* surface reaction SiCl4* → SiCl3* + Cl* over Si-terminated NbSi2(10-12) with a preadsorbed Cl density of 9.1 per nm², in-plane cell area 1.53 nm²: harmonic transition-state theory on optB88-vdW//rev-vdW-DF2 (remark: the same calculation in rev-vdW-DF2 missed its lab check on clean surfaces' barriers; the layer has a lower arrangement that the search missed; the barrier may be too high, as the path starts above the reactants' lowest state; the surface itself rearranges; counts from the reactant's rearranged layer; the top may be too high, as its layer is in a higher form than the reactant's; the search may have missed a lower arrangement of the layer; may include a further rebuilding of the surface; the barrier may be too low, as DFT didn't follow the whole path; may be too fast, as any rise to the separated fragments isn't counted) log₁₀ of the reaction probability per gas-surface collision at 300 °C, without blocking by the layer -17.3
* the reaction H2O2* → OOH* + H* on Rh(111) precovered with 3.0 CH2CHCH2 per nm², 1.01 nm² cell: harmonic transition-state theory on r2SCAN+rVV10//rev-vdW-DF2 (remark: the same calculation in rev-vdW-DF2 missed its lab check on clean surfaces' barriers; any barrier to entering the layer is left out; the slab's lower magnetic state isn't used; may be too fast, as any rise to the separated fragments isn't counted; a reactant or product has no intact minimum) log₁₀ of the reaction probability per gas-surface collision at 300 °C, without blocking by the layer -0.3
* reaction Ru(PhEt)(chd)* → Ru(PhEt)* + chd* on Ru(10-15) precovered with 5.9 NH per nm², 1.69 nm² cell, PhEt: ethylbenzene, chd: 1,3-cyclohexadiene: harmonic transition-state theory on RPBE//rev-vdW-DF2 (remark: the layer rearranges into a higher form than its reference, and a lower one may exist; the search may have missed a lower arrangement of the layer; no saddle, as the path falls straight to the products; may be too fast, as any rise to the separated fragments isn't counted) log₁₀ of the reaction probability per gas-surface collision at 300 °C, without blocking by the layer -12.1
* the reaction Al(CH3)Cl2* → Al(CH3)Cl* + Cl* on Al/Co-terminated CoAl(110) precovered with 13.2 Al per nm², 0.91 nm² cell: harmonic transition-state theory on RPBE//rev-vdW-DF2 (remark: the saddle has no imaginary mode on a rigid slab; may be too fast, as any rise to the separated fragments isn't counted; a reactant or product has no intact minimum; further bonds break past the saddle) log10 of the probability of reaction per surface impingement from the gas at 300 °C 0.0
* (CH3)3CNH2* → (CH3)3CNH* + H* on Mo(110) already carrying 3.6 × 10¹⁴ PF3/cm², in-plane cell area 1.12 nm²: harmonic transition-state theory on rev-vdW-DF2 (remark: this method missed its lab check on clean surfaces' barriers; any barrier to entering the layer is left out; may be too fast, as any rise to the separated fragments isn't counted) log₁₀ of the reaction probability per gas-surface collision at 300 °C, without blocking by the layer 0.0
* elementary step HCHO* → HCO* + H* on Ir(111) precovered with 1.9 cyclopentadienyl groups per nm², in-plane cell area 1.61 nm²: harmonic transition-state theory on optB88-vdW//rev-vdW-DF2 (remark: the same calculation in rev-vdW-DF2 missed its lab check on clean surfaces' barriers; the layer has a lower arrangement that the search missed; any barrier to entering the layer is left out; the saddle is mainly another motion than the bond's breaking) log₁₀ of the reaction probability per gas-surface collision at 300 °C, without blocking by the layer 0.0
* TaBr5(ads) → TaBr4(ads) + Br(ads) on Al3Ta(110) (Al termination, Al precoverage 17.2 nm⁻²), in-plane cell area 1.4 nm²: harmonic transition-state theory on RPBE//rev-vdW-DF2 (remark: the saddle has no imaginary mode on a rigid slab; may be too fast, as any rise to the separated fragments isn't counted) log10 of the probability of reaction per surface impingement from the gas at 300 °C -9.0
* the reaction WCl5* → WCl4* + Cl* on Si-terminated tetragonal WSi2(112) precovered with 7.2 H per nm², 1.24 nm² cell: harmonic transition-state theory on rev-vdW-DF2 (remark: this method missed its lab check on clean surfaces' barriers; the surface itself rearranges; the layer rearranges into a higher form than its reference, and a lower one may exist; may be too fast, as any rise to the separated fragments isn't counted) log₁₀ of the reaction probability per gas-surface collision at 300 °C, without blocking by the layer 0.0
* reaction Ti(N(CH3)2)2Cl2* → Ti(N(CH3)2)2Cl* + Cl* on Si-terminated C54-TiSi2(111) precovered with 13.9 H per nm², in-plane cell area 1.36 nm²: harmonic transition-state theory on optB88-vdW//rev-vdW-DF2 (remark: the same calculation in rev-vdW-DF2 missed its lab check on clean surfaces' barriers; the surface itself rearranges; may include a further rebuilding of the surface; any barrier to entering the layer is left out; may be too fast, as any rise to the separated fragments isn't counted) log₁₀ of the reaction probability per gas-surface collision at 300 °C, without blocking by the layer -7.5
* the reaction Ni(CH2CHCH2)(Cp)* → Ni(CH2CHCH2)* + (Cp)* on Ni-terminated δ-Ni2Si(100) (axes b < a < c) precovered with 13.4 Si per nm², 1.05 nm² cell: harmonic transition-state theory on RPBE//rev-vdW-DF2 (remark: DFT didn't follow the whole path; may be too fast, as any rise to the separated fragments isn't counted) log10 of the probability of reaction per surface impingement from the gas at 300 °C -2.2
* reaction IrCl(CO)3* → IrCl(CO)2* + CO* on Si-terminated IrSi(011) (axes b < a < c) precovered with 19.1 Ir per nm², in-plane cell area 1.57 nm²: harmonic transition-state theory on rev-vdW-DF2 (remark: this method missed its lab check on clean surfaces' barriers; may be too fast, as any rise to the separated fragments isn't counted) log10 of the probability of reaction per surface impingement from the gas at 300 °C 0.0
* the reaction Al(C2H5)3* → Al(C2H5)2* + C2H5* on Al/Ir-terminated IrAl(110) precovered with 3.9 C2H5 per nm², 1.02 nm² cell: harmonic transition-state theory on rev-vdW-DF2 (remark: this method missed its lab check on clean surfaces' barriers; may be too fast, as any rise to the separated fragments isn't counted) log₁₀ of the reaction probability per gas-surface collision at 300 °C, without blocking by the layer -0.5
* reaction Mo((CH3)3CN)2(N(CH3)2)2* → Mo((CH3)3CN)2(N(CH3)2)* + N(CH3)2* on Si-terminated tetragonal MoSi2(112) precovered with 4.8 Cl per nm², in-plane cell area 1.65 nm²: harmonic transition-state theory on rev-vdW-DF2 (remark: this method missed its lab check on clean surfaces' barriers; the surface itself rearranges; the layer rearranges into a higher form than its reference, and a lower one may exist; any barrier to entering the layer is left out; may be too fast, as any rise to the separated fragments isn't counted) log₁₀ of the reaction probability per gas-surface collision at 300 °C, without blocking by the layer -8.6
* reaction Ni(dmap)2* → Ni(CH3N(CH3)CH2C(CH3)O)(dmap)* + H* on Al/Ni-terminated NiAl(110) precovered with 1.8 dmap per nm², 1.64 nm² cell, dmap: 1-dimethylamino-2-propoxide: harmonic transition-state theory on RPBE//rev-vdW-DF2 (remark: the barrier may be too high, as the path starts above the reactants' lowest state; the layer rearranges into a higher form than its reference, and a lower one may exist; the search may have missed a lower arrangement of the layer; may be too fast, as any rise to the separated fragments isn't counted) log₁₀ of the reaction probability per gas-surface collision at 300 °C, without blocking by the layer -28.7
* SiH2Cl2* → SiHCl2* + H* over Si-terminated NiSi2(111) in the presence of 5.2 CH2CHCH2 per nm², in-plane cell area 1.15 nm²: harmonic transition-state theory on RPBE//rev-vdW-DF2 (remark: the layer has a lower arrangement that the search missed; the barrier may be too high, as the path starts above the reactants' lowest state; the surface itself rearranges; the layer rearranges into a higher form than its reference, and a lower one may exist; the search may have missed a lower arrangement of the layer) log₁₀ of the reaction probability per gas-surface collision at 300 °C, without blocking by the layer -30.3
* SiH3N(CH3)2* → N(CH3)2* + SiH3* step on a mixed Co/Si-terminated CoSi(100) slab carrying 3.4 co-adsorbed CO per nm², in-plane cell area 1.17 nm²: harmonic transition-state theory on RPBE//rev-vdW-DF2 (remark: only an estimate, as no saddle converged; may be too fast, as any rise to the separated fragments isn't counted) log₁₀ of the reaction probability per gas-surface collision at 300 °C, without blocking by the layer -8.0
* the reaction Ru(dmbd)(CO)3* → Ru(CO)3* + dmbd* on Al-terminated RuAl(100) precovered with 1.2 dmbd per nm², 1.61 nm² cell, dmbd: 2,3-dimethylbutadiene: harmonic transition-state theory on r2SCAN+rVV10//rev-vdW-DF2 (remark: the same calculation in rev-vdW-DF2 missed its lab check on clean surfaces' barriers; any barrier to entering the layer is left out; may be too fast, as any rise to the separated fragments isn't counted) log₁₀ of the reaction probability per gas-surface collision at 300 °C, without blocking by the layer -0.3
* splitting of Si3H8* into SiH3SiH2* and SiH3* on the silicon-terminated (110) face of Mo3Si already carrying 14.8 adsorbed fluorine atoms per square nanometer, in-plane cell area 1.35 nm²: harmonic transition-state theory on r2SCAN+rVV10//rev-vdW-DF2 (remark: the same calculation in rev-vdW-DF2 missed its lab check on clean surfaces' barriers; the layer has a lower arrangement that the search missed; the surface itself rearranges; counts from the reactant's rearranged layer; the top may be too high, as its layer is in a higher form than the reactant's; may include a further rebuilding of the surface; the barrier may be too low, as DFT didn't follow the whole path; an earlier saddle may be higher) log₁₀ of the reaction probability per gas-surface collision at 300 °C, without blocking by the layer -29.2